r2SCAN with HSE06 band edges predicts that a Cl_O center in lithium hexatitanate (Li₂Ti₆O₁₃) (#12) (Wyckoff position 4i (0.16, 0, 0.9)) (remark: further charges may be stable) has a zero-phonon line for hole capture in charge state 0 of 3.88 eV, a Franck–Condon relaxation energy on hole trapping by the 0 charge state of 0.71 eV, a mean phonon energy ħω for hole capture at q = 0 of 85 meV, a lower-bound estimate of the Huang–Rhys parameter S for hole trapping in charge state 0 of 8.3, a classical nonradiative hole-trapping barrier (defect charge 0 before capture) of 3.57 eV and an emission peak energy for radiative hole capture in charge state 0 of 3.18 eV.
r2SCAN with HSE06 band edges predicts that O on F's site in LiSbF6 (R-3) has a zero-phonon line for hole capture in charge state -1 of 5.09 eV, a Franck–Condon relaxation energy on hole trapping by the -1 charge state of 1.65 eV, a mean phonon energy ħω for hole capture at q = -1 of 66 meV, a lower-bound estimate of the Huang–Rhys parameter S for hole trapping in charge state -1 of 25.1, a classical nonradiative hole-trapping barrier (defect charge -1 before capture) of 1.79 eV and an emission peak energy for radiative hole capture in charge state -1 of 3.44 eV.
r2SCAN with HSE06 band edges gives a V_Sn center in Sn₂PtFeTa₂ (#122) a zero-phonon line for hole capture in charge state -2 of 0.76 eV, a Franck–Condon relaxation energy on hole trapping by the -2 charge state of 0.10 eV, an emission peak energy for radiative hole capture in charge state -2 of 0.66 eV and a luminescence band width at room temperature for capture of a hole by the defect with charge -2 of 0.17 eV.
DFT-HSE06 gives a Sn_C center in cubic diamond (carbon) a zero-phonon line (ZPL) for electron capture at q = +1 of 5.07 eV, a Franck–Condon shift for electron capture at charge +1 of 0.16 eV, a ⟨ħω⟩ (e⁻ capture, initial q = +1) of 149 meV, a Huang–Rhys factor S (lower bound, electron capture, q = +1) of 1.1, a classical ΔEb for nonradiative electron capture at charge +1 of 37.03 eV and a luminescence band maximum for radiative capture of an electron by the defect with charge +1 of 4.90 eV.